compound & symmetry & case & functional & calculated band gap [eV] \\
\hline
hexagonal HfZrSO & No. 187 & m/n superlattice, m = 2, n = 2 & GGA-PBE & 0.0 \\
orthorhombic Na$_2$GeO$_3$ & No. 36 & - & HSE06@PBE & 5.1 \\